crystal, symmetry, system, theory, result
orthorhombic Ni5Al3, "Cmmm, no. 65", "DFT-r2SCAN optimised structure, c_0 < a_0 < b_0", r2SCAN meta-GGA, "product ρλ of resistivity and mean free path (constant mean free path, along a) 10.7 ×10⁻¹⁶ Ω m²; product ρλ of resistivity and mean free path (constant mean free path, along b) 18.4 ×10⁻¹⁶ Ω m²; product ρλ of resistivity and mean free path (constant mean free path, along c) 11.0 ×10⁻¹⁶ Ω m²; product ρλ of resistivity and mean free path (constant mean free path, from the conductivity's mean over directions) 12.6 ×10⁻¹⁶ Ω m²"
C14 YOs2, P63/mmc, r2SCAN structure, r2SCAN + SOC, "product ρλ of resistivity and mean free path (constant mean free path, along a) 16.7 ×10⁻¹⁶ Ω m²; product ρλ of resistivity and mean free path (constant mean free path, along c) 8.95 ×10⁻¹⁶ Ω m²; product ρλ of resistivity and mean free path (constant mean free path, from the conductivity's mean over directions) 13.0 ×10⁻¹⁶ Ω m²"